We ran PET-MAD-S 1.6 (machine-learned potential) on orthorhombic Si4 Ti1 Zr1 (space group Amm2) (+2% (001) biaxial strain) and found that its strain energy Es is 10.96 meV atom⁻¹ and its average in-plane normal stress (+ tensile, − compressive) is 5.512 GPa. When α2-Ti3Al (-1.5% (0001) biaxial strain) is calculated with EAM (force field), the strain energy Es is 6.142 meV atom⁻¹ and the average in-plane normal stress (+ tensile, − compressive) is -3.970 GPa. We ran PET-OMat-S (machine-learned potential) on Pb2Hg3S5 (space group I-4m2) (-3% biaxial strain in the (001) plane, other dimensions held) and found that its strain energy Es is 15.42 meV atom⁻¹ and its average in-plane normal stress (+ tensile, − compressive) is -2.874 GPa. We ran PBE on an isolated sheet of Mo2 Re1 S5 Se1 (both in-plane lattice constants changed by -0.8%) and found that its strain energy Es is 2.242 meV atom⁻¹ and its average in-plane stress (tensile positive) is -0.910 N/m. When rhombohedral Cd1 O6 Sn2 Zn1 (space group R3) (under biaxial strain of -2.25% in the (10-10) plane, other dimensions fixed) is calculated with MACE-MPA-0+D3(BJ) (machine-learned potential), the strain energy Es is 13.11 meV atom⁻¹ and the average in-plane normal stress (+ tensile, − compressive) is -8.045 GPa. When rhombohedral Cr3 Mo3 Si2 (space group R32) (uniaxial ε_[0001] = +3%, ε⊥ = 0) is calculated with CHGNet 0.3.0 (machine-learned potential), the strain energy Es is 10.46 meV atom⁻¹ and the axial stress under uniaxial loading (tensile positive) is 7.951 GPa. We ran r2SCAN on hexagonal Cs1 S3 Ta1 (space group P6_3mc) (-2% (0001) biaxial strain) and found that its strain energy Es is 3.547 meV atom⁻¹ and its average in-plane normal stress (+ tensile, − compressive) is -0.956 GPa. When cubic H1 Li1 (space group Fm-3m) ([110] axis strained uniaxially by +1.5%) is calculated with LDA, the strain energy Es is 0.599 meV atom⁻¹ and the axial stress under uniaxial loading (tensile positive) is 1.637 GPa. We ran SevenNet-0 (machine-learned potential) on MgZnO2 (space group Cm) (+4.5% uniaxial strain along [001]) and found that its strain energy Es is 8.999 meV atom⁻¹ and its axial stress under uniaxial loading (tensile positive) is 5.359 GPa. We ran MACE-MPA-0+D3(BJ) (machine-learned potential) on trigonal Mo1 S4 W1 (space group P-3m1) (+1.5% (0001) biaxial strain) and found that its strain energy Es is 8.163 meV atom⁻¹ and its average in-plane normal stress (+ tensile, − compressive) is 4.717 GPa. We ran Buckingham (force field) on anatase TiO2 ([110] axis strained uniaxially by -2%) and found that its strain energy Es is 2.299 meV atom⁻¹ and its axial stress under uniaxial loading (tensile positive) is -3.216 GPa. We ran MACE-MPA-0 (machine-learned potential) on monoclinic As1 Nb8 P7 (space group C2) (+3% [100]/[010] shear strain) and found that its strain energy Es is 4.253 meV atom⁻¹ and its shear stress τ is 2.888 GPa. We ran GFN1-xTB (tight binding) on tetragonal C3 Si2 (space group I-4m2) ([001] axis strained uniaxially by -1.2%) and found that its strain energy Es is 1.415 meV atom⁻¹ and its axial stress under uniaxial loading (tensile positive) is -3.738 GPa. We ran EAM (force field) on L10 FeNi (space group P4/mmm) (+2% (001) biaxial strain) and found that its strain energy Es is 3.483 meV atom⁻¹ and its average in-plane normal stress (+ tensile, − compressive) is 2.429 GPa. When orthorhombic Fe2 Ni5 Pt1 (space group Pmmm) (-2.4% (100) biaxial strain) is calculated with PBEsol (remark: doubtful), the strain energy Es is 13.72 meV atom⁻¹. When trigonal Al2 C1 N1 Ti4 (space group P-3m1) (uniaxial ε_[1-100] = -1.5%, ε⊥ = 0) is calculated with PET-OMAD-S (machine-learned potential), the strain energy Es is 2.464 meV atom⁻¹ and the axial stress under uniaxial loading (tensile positive) is -4.045 GPa. We ran PET-OMat-S (machine-learned potential) on orthorhombic O5 Sn1 W1 (space group Pmn2_1) ([100] axis strained uniaxially by -1.5%) (remark: doubtful) and found that its strain energy Es is 2.698 meV atom⁻¹ and its axial stress under uniaxial loading (tensile positive) is -3.974 GPa. We ran PBE on CuAu-ordered InGaP2 (space group P-4m2) (-2% (001) biaxial strain) and found that its strain energy Es is 6.525 meV atom⁻¹ and its average in-plane normal stress (+ tensile, − compressive) is -2.230 GPa. When monoclinic C1 N4 Zr5 (space group C2/m) (+0.8% (100) biaxial strain) is calculated with PET-OMat-S (machine-learned potential), the strain energy Es is 2.239 meV atom⁻¹ and the average in-plane normal stress (+ tensile, − compressive) is 3.571 GPa. When monoclinic Ge1 O4 Sn1 (space group P2/c) (+2% (001) biaxial strain) is calculated with PET-MAD-S 1.6 (machine-learned potential), the strain energy Es is 9.505 meV atom⁻¹ and the average in-plane normal stress (+ tensile, − compressive) is 6.994 GPa. When trigonal La1 Lu1 O2 S1 (space group P3m1) (-1.5% (0001) biaxial strain) is calculated with SevenNet-l3i5 (machine-learned potential), the strain energy Es is 4.954 meV atom⁻¹ and the average in-plane normal stress (+ tensile, − compressive) is -2.506 GPa. We ran PBEsol on an isolated sheet of Hf1 Se4 Sn1 (both in-plane lattice constants changed by -1%) and found that its strain energy Es is 2.250 meV atom⁻¹ and its average in-plane stress (tensile positive) is -0.830 N/m. We ran PBE on Sc5In2N7 (space group I4/mmm) (+2% biaxial strain in the (110) plane) and found that its strain energy Es is 9.556 meV atom⁻¹ and its average in-plane normal stress (+ tensile, − compressive) is 6.269 GPa. We ran MACE-MPA-0 (machine-learned potential) on rhombohedral C2 Hf5 N3 (space group R-3m) (+2.4% (0001) biaxial strain) and found that its strain energy Es is 22.71 meV atom⁻¹ and its average in-plane normal stress (+ tensile, − compressive) is 12.16 GPa. When rhombohedral Mg1 O1 S1 (space group R3m) (-0.8% (0001) biaxial strain) is calculated with CHGNet 0.3.0 (machine-learned potential), the strain energy Es is 0.481 meV atom⁻¹ and the average in-plane normal stress (+ tensile, − compressive) is -0.695 GPa. When rhombohedral Li8 O6 Pb1 (space group R-3) (-3% (11-20) biaxial strain) is calculated with PBEsol, the strain energy Es is 9.808 meV atom⁻¹ and the average in-plane normal stress (+ tensile, − compressive) is -5.405 GPa. When orthorhombic Cd1 Mg1 Te4 Zn2 (space group Pmm2) (uniaxial ε_[010] = +4.5%, ε⊥ = 0) is calculated with PBE, the strain energy Es is 11.74 meV atom⁻¹ and the axial stress under uniaxial loading (tensile positive) is 2.595 GPa. When hexagonal Cd2 Y1 (space group P6/mmm) (+4.5% (11-20) biaxial strain) is calculated with PET-MAD-S 1.6 (machine-learned potential), the strain energy Es is 27.88 meV atom⁻¹ and the average in-plane normal stress (+ tensile, − compressive) is 3.732 GPa. We ran Stillinger-Weber (force field) on cubic CdS (space group F-43m) (+1.5% (110) biaxial strain) and found that its strain energy Es is 4.596 meV atom⁻¹ and its average in-plane normal stress (+ tensile, − compressive) is 1.945 GPa. We ran PBE on tetragonal Br1 Cl2 K3 (space group I4/mmm) ([110] axis strained uniaxially by +3%) and found that its strain energy Es is 2.546 meV atom⁻¹ and its axial stress under uniaxial loading (tensile positive) is 0.784 GPa. We ran r2SCAN on monoclinic Pb2 Se4 Si1 (space group P2_1/c) ([001] axis strained uniaxially by +3%) and found that its strain energy Es is 1.587 meV atom⁻¹ and its axial stress under uniaxial loading (tensile positive) is 0.579 GPa. When monoclinic La2 Nb1 O8 Ta1 (space group C2) (-1.5% (100) biaxial strain) is calculated with PBEsol, the strain energy Es is 4.363 meV atom⁻¹ and the average in-plane normal stress (+ tensile, − compressive) is -3.349 GPa.